Within CCSD(T) with measured sublimation enthalpies, the reaction MoH2(EtCp)2(g) + 2 (CH3)3CNH2(g) → Mo(s) + 2 CH3CN(g) + 9 C2H4(g) is found to have an enthalpy of reaction at 298 K of 7.33 eV.
Within optB88-vdW//rev-vdW-DF2, the reaction CH2OH* → CHOH* + H* on Ni/Si-terminated NiSi(010) (axes b < a < c) (remark: not checked against measurements) is found to have a surface reaction energy ΔE, each adsorbate in its own cell of 0.23 eV.
Within rev-vdW-DF2 on r2SCAN+rVV10 geometries, one Na atom on free-standing monolayer 1H-WSe2 with O in place of one Se of the upper face (remark: the same calculation in r2SCAN+rVV10 missed its lab check) is found to have a depth of the deepest binding site below the free-atom energy (positive if bound) of 0.96 eV, a transition-state energy relative to the isolated atom, for passage through the sheet of 4.72 eV, an energy change from an adatom on the pristine sheet to the most stable site of -0.44 eV and an energy difference between the penetration transition state and an adatom on the pristine sheet, positive if the transition state is higher of 5.24 eV.
The etch step (*Si)2(*SiH)Si(OH) + H2O(g) → (*Si)(*SiH)Si(OH)2 + *SiH (H2O breaking the Si-Si back bond) on H-terminated Si(100)-(2×1) (one H per dimer atom) (in-plane cell area of 1.18 nm²) was studied in RPBE//r2SCAN+rVV10 (remark: r2SCAN+rVV10 missed its lab check on barriers), where its activation energy Ea with respect to the adsorbed reactant state equals 1.73 eV, its saddle-point energy relative to the separated-reactant asymptote equals 1.58 eV and its reverse activation energy equals 1.38 eV.
Within PBE0-D3(BJ)//ωB97X-D3(BJ), the gas-phase dissociative electron attachment e⁻ + GeH2Me2 → GeHMe2 + H⁻ (remark: not checked against measurements) is found to have a thermochemical onset at 0 K of 2.90 eV.
an O vacancy in amorphous In-Ga-Zn oxide (In:Ga:Zn = 4:2:3) (168-atom sample no. 2, Fermi level at the conduction band minimum, against ½O2) was studied in DFT (r2SCAN) (remark: a learned potential made the glass; not checked against measurements), where its formation energy of the most favorable site in the +2 charge state equals 1.73 eV and its formation energy of the most favorable site in the 0 charge state equals 2.27 eV.
Within r2SCAN+rVV10 on rev-vdW-DF2 geometries, an ordered monolayer of the carboxylic acid C12H24O3 (R-COOH → RCOO* + ½ H2, R = 11-hydroxyundecyl) on unmodified tungsten (110) (Γ = 4.72 molecules nm⁻², 1/cell) (remark: not checked against measurements) is found to have a per-molecule reaction energy ΔEr (from the uncoated surface and gaseous reactant, ΔEr < 0 favorable) of -3.24 eV and a Φ_bare of 5.02 eV.
P on C's site next to interstitial C in 4H-SiC (P63mc) (4H polytype, charge +1, on the C site with 4 Si at 1.89 Å, atom: P with 1 C at 1.87 Å and 4 Si at 2.14 to 2.28 Å, part of the defect) was studied in r2SCAN ΔSCF (remark: such values missed their lab check, which had only other elements), where its P 2p core-level binding energy shift relative to substitutional P on the Si site in charge state +1 equals -2.32 eV, its initial-state P 2p binding-energy shift with respect to the P_Si defect with charge +1 equals -2.06 eV and its core-hole screening contribution to the P 2p binding-energy shift with respect to substitutional P_Si with charge +1 equals -0.26 eV.
A C atom (bonded to 1 C at 1.67 Å and 4 Si at 1.78 to 1.89 Å; 1.7 Å from the defect's centre; 1.7 Å into the 4H-SiC from the interface at the Si face (0001) of 4H-SiC) at a C dangling bond (backed by three Si, a C adatom over a second-layer C) (charge +1; at the interface at the Si face (0001) of 4H-SiC) in a stack of N-incorporated SiO2 on the polar surfaces of 4H-SiC was studied in HSE06 ΔSCF (remark: atoms' shifts narrowly missed their lab check; one small model of the interface), where its EB(C 1s, with defect) − EB(C 1s, same atom without defect) equals 2.23 eV.
perovskite SrTiO3 ((111) film clamped to the lattice of SrRuO3, space group Cc) was studied in r2SCAN+rVV10 (remark: not checked against measurements), where its average bond length dav of Sr equals 2.745 Å, its minimum Sr bond distance d_min equals 2.648 Å, its effective coordination number of Sr equals 11.6, its largest deviation of Sr from its ideal lattice site equals 0.05 Å, its average bond length dav of Ti equals 1.951 Å and its minimum Ti bond distance d_min equals 1.915 Å.
Within hybrid DFT (HSE06), substitutional N on a threefold-coordinated Ge site with three Ge neighbors near the Al2O3/Ge(001) interface (at a depth of 0.3 Å in Ge, measured from interface 1 between its upper (001) face and Al2O3) (remark: one site in one model; shallow levels aren't counted) is found to have a thermodynamically stable charge state with the Fermi level at the Ge valence band maximum of 0.00 e and a most stable charge state for a Fermi level at the Ge conduction-band edge of -1 e.
O-deficient, Ga-doped monoclinic Hf0.75Zr0.25O2 (P21/c), 6.25% of cation sites holding Ga and 1.56% of O sites empty for charge neutrality (unstressed, disorder represented by a single Hf23Zr7Ga2O63 quasirandom cell) was studied in r2SCAN+rVV10, where its β angle equals 99.2 ° and its volume per cation site equals 34.31 Å^3.